{"compound": "YLu2Au3", "space_group": "#123", "method": "r2SCAN", "Im(ñ) at 193 nm": 1.918}
{"compound": "CdZnS2", "space_group": "#38", "method": "r2SCAN", "remark": "doubtful: two programs disagree under PBEsol", "Im(ñ) at 193 nm": 1.732}
{"compound": "Zn8SeTe7", "space_group": "#25", "system": "[100]–[001] shear strain: +3.6%", "method": "optB88-vdW+U", "remark": "doubtful", "Im(ñ) at 193 nm": 2.451}
{"compound": "CsAs4N3O6", "space_group": "#191", "method": "rev-vdW-DF2", "Im(ñ) at 193 nm": 1.472}
{"compound": "Sr2Y2O5", "space_group": "#123", "method": "PBEsol", "Im(ñ) at 193 nm": 1.171}
{"compound": "β-beryllia", "system": "(100)-plane biaxial strain: +3%", "method": "HSE06+BSE", "Im(ñ) at 193 nm": 0.000}
{"compound": "Hf2ZrSiSe8", "space_group": "#111", "method": "PBEsol", "Im(ñ) at 193 nm": 2.067}
{"compound": "Pb2FeH6", "space_group": "Fm-3m", "method": "LDA", "Im(ñ) at 193 nm": 2.629}
{"compound": "RbAs4N3O6", "space_group": "P6/mmm", "method": "rev-vdW-DF2", "Im(ñ) at 193 nm": 1.502}
{"compound": "LuAlTa2O8", "space_group": "P2", "method": "PBEsol", "remark": "doubtful", "Im(ñ) at 193 nm": 1.016}
{"compound": "potassium niobium oxide", "space_group": "#221", "system": "under uniaxial strain of -0.5% in the [001] direction", "method": "HSE06", "remark": "doubtful: two programs disagree under PBEsol", "Im(ñ) at 193 nm": 1.224}
{"compound": "SrRhO3", "space_group": "P63/mmc", "method": "MS-B86bl", "remark": "doubtful", "Im(ñ) at 193 nm": 1.352}
{"compound": "CaSnN2", "space_group": "P4/nmm", "method": "PBEsol", "Im(ñ) at 193 nm": 1.467}
{"compound": "NaHTe", "space_group": "P4/nmm", "method": "BEEF-vdW", "remark": "doubtful: it relaxed to a cell whose proportions differ from the given one's by over 8%", "Im(ñ) at 193 nm": 1.887}
{"compound": "TlGaCl6", "space_group": "C2", "method": "rev-vdW-DF2", "Im(ñ) at 193 nm": 0.490}
{"compound": "double perovskite strontium aluminum tantalate", "space_group": "#225", "system": "under uniaxial strain of +2% in the [110] direction", "method": "r2SCAN", "remark": "doubtful: two programs disagree under PBEsol", "Im(ñ) at 193 nm": 0.797}
{"compound": "lutetium orthotantalate", "space_group": "#141", "method": "PBEsol", "Im(ñ) at 193 nm": 1.401}
{"compound": "cubic antiperovskite Ca3GeO", "space_group": "#221", "system": "at 4 GPa", "method": "HSE06", "remark": "doubtful: two programs disagree under PBEsol", "Im(ñ) at 193 nm": 1.637}
{"compound": "Cd3HgSSe3", "space_group": "Pm", "method": "PBEsol", "Im(ñ) at 193 nm": 2.088}
{"compound": "KNiGaF6", "space_group": "P312", "method": "r2SCAN", "remark": "doubtful: two programs disagree under PBEsol", "Im(ñ) at 193 nm": 0.241}
{"compound": "FrK2AgAu2Sb2", "space_group": "C2/m", "method": "PBEsol", "Im(ñ) at 193 nm": 1.348}
{"compound": "Sn3CdS4", "space_group": "#215", "method": "PBEsol", "Im(ñ) at 193 nm": 2.043}
{"compound": "Hf2ZrSiO8", "space_group": "#111", "method": "r2SCAN", "remark": "doubtful: two programs disagree under PBEsol", "Im(ñ) at 193 nm": 0.558}
{"compound": "HgMgTe2", "space_group": "P3m1", "method": "PBEsol", "Im(ñ) at 193 nm": 2.151}